First-principles data

When Co(0001) with adsorbed O₂ is calculated with rev-vdW-DF2 (remark: some starts fell apart, so it may be short-lived), the zero-point energy change on adsorption is 0.03 eV, the net Bader charge on the adsorbate is -0.77 e, the work function change on adsorption (one adsorbate per 0.85 nm²) is 0.57 eV and the highest harmonic wavenumber of the adsorbate is 969 cm-1. When oxygen vacancy with 2 incorporated hydrogen atoms near the interface of amorphous Al₂O₃ on amorphous InGa₃Zn₂O₈ (distance from interface 1 into the amorphous Al₂O₃: 5.2 Å) is calculated with HISS (remark: one site in one model; a lower structure may be missing; the passivant doesn't stay bonded at the defect; not checked against measurements), the passivation reaction energy (negative if exothermic) exchanging atoms with H2 molecules (Fermi level at mid-gap of amorphous InGa3Zn2O8) is -3.43 eV. When the reaction dmap* → CH3N(CH3)CH2C(CH3)O* + H* on Ni(111) (dmap: 1-dimethylamino-2-propoxide) is calculated with RPBE//rev-vdW-DF2, the activation barrier from the adsorbed reactant is 1.01 eV. When the etch step (*N)2(*NH)GeF + HF(g) → (*N)2GeF2···*NH2 (HF adding across the Ge-N back bond (to *NH); Ge in place of the reacting Si atom) on NH₂/NH-terminated β-Si₃N₄(0001) (6.0 NH₂/nm², 6.0 NH/nm²) (periodic slab with a lateral area of 1.50 nm²) is calculated with HSE06-D3(BJ)//r2SCAN+rVV10 (remark: not checked against measurements), the adsorption energy before reaction (negative if bound) is -0.71 eV and the reaction energy (from the separated reactants to the product) is 0.01 eV. When a neutral S atom interacting with a neutral Pd atom in vacuum (lowest electronic state found, relative to the separated-atom limit) is calculated with scalar-relativistic MP2 (remark: not checked against measurements), the interaction energy (0.25 Å apart) is 7921.4 eV, the interaction energy (0.3 Å apart) is 5255.4 eV, the interaction energy (0.35 Å apart) is 3653.4 eV, the interaction energy (0.4 Å apart) is 2552.3 eV, the interaction energy (0.45 Å apart) is 1825.3 eV and the interaction energy (0.5 Å apart) is 1341.1 eV. When a 5-layer stack of BN in Ab Bc Ab Bc Ca stacking (stacking listed bottom to top, anions in uppercase) is calculated with rev-vdW-DF2 (remark: not checked against measurements), the spacing between the facing atomic planes of layers 1 and 2 (from the bottom) is 3.272 Å, the spacing between the facing atomic planes of layers 2 and 3 (from the bottom) is 3.258 Å, the spacing between the facing atomic planes of layers 3 and 4 (from the bottom) is 3.259 Å and the spacing between the facing atomic planes of layers 4 and 5 (from the bottom) is 3.272 Å. We ran RPBE on a lone Ta ad-atom on Cu(111) (remark: the same calculation in r2SCAN+rVV10 missed its lab check on barriers) and found that its hopping diffusion barrier in the easiest direction is 0.037 eV. We ran r2SCAN+rVV10 on the 8-formula-unit cell of α-PbO₂-phase TiO₂ containing 2 In and 2 Sb in place of Ti atoms (lowest-energy configuration found, relaxed to zero stress, space group C2/c) (remark: not checked against measurements; the α-PbO2-type cell's phonons weren't tested) and found that its mean bond length of In is 2.159 Å, its effective coordination number of In is 5.8, its mean bond length of Ti is 1.948 Å, its effective coordination number of Ti is 5.7, its mean bond length of Sb is 1.987 Å and its effective coordination number of Sb is 6. When the (0001) twin boundary in WC-type TaN is calculated with r2SCAN, the shortest N-N distance is 2.85 Å, the shortest N-Ta distance is 2.21 Å and the shortest Ta-Ta distance is 2.88 Å. We ran HSE06 on Sb on La's site in hexagonal La2O3 in P-3m1 (in its lowest form at each charge) (remark: not checked against measurements) and found that its lowest principal value of the elastic dipole (positive if it expands the crystal) (charge +2, Fermi level at the valence band top) is -4.6 eV, its middle principal value of the elastic dipole (positive if it expands the crystal) (charge +2, Fermi level at the valence band top) is -4.4 eV and its highest principal value of the elastic dipole (positive if it expands the crystal) (charge +2, Fermi level at the valence band top) is 4.7 eV. When the entrance-channel complex of Si(CH₃)₃(OCH₃)(g) + Si(OH)(NH₂)₃(g) → Si(CH₃)₃(OSi(NH₂)₃)(g) + CH₃OH(g) (singlet; second reactant: a molecular model of a silanol on nitride; surface modeled: silicon nitride) is calculated with ωB97X-D3(BJ), the H-O distance (bond that the reaction forms) is 1.85 Å and the H-O Mayer bond order (bond that the reaction forms) is 0.05. We ran PBEsol with spin–orbit coupling + Landauer transport on the (30-31) twin boundary in WC-type WC (remark: the same calculation in r2SCAN missed its lab check on pure metals' clean boundaries) and found that its specific resistance is 16.4 fΩ m², its mean electron reflection probability is 81.9 % and its Landauer conductance per area is 0.04998 ×10¹⁵ S/m². When B19 IrW (DFT-r2SCAN optimised structure, b0 < a0 < c0) is calculated with PBEsol + Boltzmann transport with a constant mean free path (remark: the same calculation in r2SCAN missed its lab check), the apparent carrier density from the size of the mean Hall coefficient at 295 K is 4.33 ×10²² cm⁻³ and the Hall mobility at 295 K per nm of mean free path is 1.92 cm²/(V s). We ran r2SCAN on an O atom (bonded to 3 In and 1 Zn; 3.39 Å from the defect) at interstitial H (charge -1; as a hydroxyl; nearest metals Ga at 2.5 Å, Zn at 2.6 Å, Zn at 2.7 Å, In at 2.7 Å and Zn at 2.8 Å) in a-InGaZnO₄ (cooling rate 270 K/ps) (remark: such values missed their lab check; a learned potential made the glass; it may ionize in a larger cell; metals trap two of the electrons, and in HSE06 such forms are almost never as stable as charge +1; includes a lasting rearrangement of the glass) and found that its quadrupole coupling C_Q of ¹⁷O is 2.74 MHz and its field-gradient asymmetry η is 0.38. When Ir in an interstitial position (Irᵢ) in alpha-quartz SiO₂ (total magnetic moment 2 μB for q = +1 and 1 μB for q = 0, metastable configuration at q = +1) is calculated with HISS (remark: such barriers missed their lab check, and real ones can be far lower), the Marcus capture barrier (electron capture at charge +1) is 0.46 eV and the Marcus capture barrier (hole capture at charge 0) is 1.16 eV. When a native Mo interstitial (Moᵢ) in tetragonal Mo₅Si₃ in I4/mcm is calculated with r2SCAN (remark: this method missed its lab check on diffusion in compounds; its lowest form is Mo on Si's site plus Si interstitial), the migration barrier (in the basal plane) is 1.29 eV, the activation energy of diffusion, formation plus migration (in the basal plane, stoichiometric crystal at 300 °C) is 6.88 eV, the saddle-point energy relative to the unreconstructed defect (in the basal plane) is 0.72 eV, the migration barrier (along c) is 1.48 eV, the activation energy of diffusion, formation plus migration (along c, stoichiometric crystal at 300 °C) is 7.08 eV and the migration barrier counted from the lowest metastable state on its path (along c) is 0.91 eV. When a freestanding Hf₀.₅Zr₀.₅O₂ membrane with (110) faces and 2 cation layers, derived from the tetragonal P42/nmc polymorph (2 H₂O adsorbed on each side of the slab per 26 Å² cell, Hf and Zr on alternating planes, indexed to a 3.6 × 3.6 × 5.2 Å bulk cell) is calculated with one-shot HSE06 on r2SCAN+rVV10 orbitals and geometries (remark: not checked against measurements), the energy relative to the bulk monoclinic (P21/c) phase and free H2O at 0 K is 28.6 meV per cation and the energy of the crystal that it was cut from relative to the bulk monoclinic (P21/c) phase is 125.9 meV per cation. We ran scalar-relativistic PBE0 on a neutral S atom interacting with a neutral Ga atom in vacuum (lowest electronic state found, relative to the separated-atom limit) (remark: not checked against measurements) and found that its interaction energy (1.1 Å apart) is 45.65 eV, its interaction energy (1.2 Å apart) is 28.75 eV, its interaction energy (1.3 Å apart) is 17.18 eV, its interaction energy (1.4 Å apart) is 9.313 eV, its interaction energy (1.5 Å apart) is 4.067 eV and its interaction energy (1.6 Å apart) is 0.667 eV. We ran PBEsol on wurtzite GaN co-doped with Li (12.5% of cation sites) and Ti (25% of cation sites) (σ = 0, single SQS configuration, Ga₃₀Ti₁₂Li₆N₄₈) (remark: the same calculation in r2SCAN+rVV10 missed its lab check) and found that its optical permittivity perpendicular to c is 6.65 and its optical permittivity along c is 7.10. When Mg-doped monoclinic HfO₂ (P21/c) with Mg on 6.25% of cation sites and charge-compensating vacancies on 3.12% of O sites (σ = 0, single SQS configuration, Hf₃₀Mg₂O₆₂) is calculated with r2SCAN+rVV10 (remark: not checked against measurements), the shortest edge of the pseudocubic cell is 5.104 Å, the middle edge of the pseudocubic cell is 5.144 Å and the longest edge of the pseudocubic cell is 5.274 Å. We ran r2SCAN+rVV10 on α-PbO₂-structured TiO₂ with 2 Nd replacing Ti and 1 vacant O site for every 16 formula units (lowest-energy configuration found, zero stress, space group P1) (remark: not checked against measurements; the α-PbO2-type cell is partly reconstructed; the α-PbO2-type cell's phonons weren't tested) and found that its mean bond length of Ti is 1.926 Å, its effective coordination number of Ti is 5.2, its mean bond length of Nd is 2.414 Å and its effective coordination number of Nd is 7.1. When V_Au-mediated Mn_Au diffusion in cubic Au in Fm-3m (path: the lowest for long-range travel) is calculated with PBEsol (remark: a rival form or path lies close; this method missed its lab check), the lowest principal value of the saddle's elastic dipole less the ground state's orientation average (positive if it expands the crystal) is 1.6 eV, the middle principal value of the saddle's elastic dipole less the ground state's orientation average (positive if it expands the crystal) is 2.2 eV and the highest principal value of the saddle's elastic dipole less the ground state's orientation average (positive if it expands the crystal) is 6.8 eV. We ran r2SCAN+rVV10 on the (10-10) 180° domain wall in wurtzite Al₀.₆₆₇Mg₀.₁₆₇Si₀.₁₆₇N (zigzag IDB*, single disorder realization, 216 sites) and found that its lattice constant a (of a single domain) is 3.114 Å and its lattice constant c (of a single domain) is 4.987 Å. When a neutral Hf atom interacting with a neutral Re atom in vacuum (lowest-energy electronic solution found, interaction potential in units of the bare nucleus–nucleus Coulomb energy) is calculated with scalar-relativistic r2SCAN (remark: not checked against measurements), the screening function (1 Å apart) is 0.00333. We ran r2SCAN+rVV10//rev-vdW-DF2 on the reaction Ni(tmeda)Cl2(g) + 3 SiH3N(CH3)2(g) → NiSi2(s) + tmeda(g) + 3 HN(CH3)2(g) + SiCl2(g) + 3 H2(g) (tmeda: tetramethylethylenediamine) (remark: this method missed its lab check, putting depositions too far uphill) and found that its electronic reaction energy is 0.84 eV, its reaction free energy with each gas at 1 bar (200 °C) is -1.74 eV, its reaction free energy with each gas at 1 bar (300 °C) is -2.26 eV and its reaction free energy with each gas at 1 bar (400 °C) is -2.78 eV. When a neutral Si atom interacting with a neutral S atom in vacuum (lowest electronic state found, relative to the separated-atom limit) is calculated with scalar-relativistic CCSD(T) (remark: not checked against measurements; less sure, as one determinant describes the pair poorly), the interaction energy (0.35 Å apart) is 1458.6 eV. When gaseous Rh(acac)(C2H4)2⁺ (doublet, cation of: (acetylacetonato)bis(ethylene)rhodium) is calculated with ωB97X-D3(BJ), the zero-point energy is 6.112 eV. When Sb on Si's site at the I3 (T2) stacking fault on (0001) in hexagonal Si in P6₃/mmc (net charge +1 e) is calculated with r2SCAN (VASP), the Bader charge of Sb (on the site nearest the fault plane) is -0.4 e, the shortest Sb-Si distance (on the site nearest the fault plane) is 2.553 Å, the displacement of Sb off its site (on the site nearest the fault plane) is 0.01 Å, the Bader charge of Sb (far from the fault) is -0.4 e, the shortest Sb-Si distance (far from the fault) is 2.555 Å and the displacement of Sb off its site (far from the fault) is 0.01 Å. When [TiO(C₂H₄NO₂)(OH)₃(H₂O)]²⁻(aq) (distorted octahedral, singlet, ligand bound by 1 amine N; ligand, in any protonation state: glycinate) is calculated with ωB97M-V/SMD//B3LYP-D4 with no outer waters, the intrinsic atomic orbital charge on Ti is 1.35 e, the intrinsic atomic orbital charge on the glycinate ligand is -0.74 e, the mean intrinsic atomic orbital charge per hydroxide ligand is -0.58 e, the intrinsic atomic orbital charge on the oxo ligand is -0.84 e, the intrinsic atomic orbital charge on the water ligand is -0.02 e and the intrinsic atomic orbital charge on the most positive H is 0.404 e. We ran HSE06 on Si on Hf's site in HfO2 in Pca21 (in its lowest form at each charge) (remark: the supercell may bias an open shell's anisotropy; not checked against measurements) and found that its lowest principal value of the elastic dipole (positive if it expands the crystal) (charge +1, Fermi level at the valence band top) is -11.9 eV, its middle principal value of the elastic dipole (positive if it expands the crystal) (charge +1, Fermi level at the valence band top) is -2.4 eV and its highest principal value of the elastic dipole (positive if it expands the crystal) (charge +1, Fermi level at the valence band top) is 5.0 eV. When SiOC(CF₃)(CHC(CF₃)(O))* on Rh(211) is calculated with optB88-vdW//rev-vdW-DF2 (remark: the same calculation in rev-vdW-DF2 missed its lab check), the formation energy (against H2O(g), CH4(g), SiH4(g), HF(g) and H2(g)) is 5.07 eV. We ran RPBE//rev-vdW-DF2 on adsorbed NiI₂ on the Ni-terminated (100) surface of δ-Ni₂Si (axis convention b < a < c) (remark: the same calculation in rev-vdW-DF2 missed its lab check on binding energies; some starts fell apart, so it may be short-lived) and found that its harmonic free energy of adsorption at 10 Pa (200 °C) is -1.98 eV, its harmonic free energy of adsorption at 10 Pa (300 °C) is -1.70 eV and its harmonic free energy of adsorption at 10 Pa (400 °C) is -1.43 eV.